{"formula": "tetragonal Zn₃S₂Te", "sg": "I4̄m2, No. 119", "case": "uniaxially strained by -0.5% along [001]", "xc": "r²SCAN", "energy relative to the unstrained cell [meV/atom]": 0.094, "uniaxial stress, positive in tension [GPa]": -0.238}
{"formula": "tetragonal Mn₈BC₃", "sg": "P422, No. 89", "xc": "PET-OMat-S (machine-learned potential)", "energy of formation [eV per atom]": -0.1}
{"formula": "ZrV2C2", "sg": "R-3m", "xc": "SevenNet-0 (machine-learned potential)", "lowest optical phonon at the zone centre (negative if imaginary) [cm⁻¹]": 160.4}
{"formula": "W2SO5", "sg": "P4mm", "case": "+1% biaxial strain in the (110) plane", "xc": "HSE06", "remark": "doubtful: two programs disagree under PBEsol", "lowest optical phonon at the zone centre (negative if imaginary) [cm⁻¹]": -93.11}